Calculations on CaLaCuSi3 in Fmmm with r²SCAN yield a bulk modulus of 83 GPa.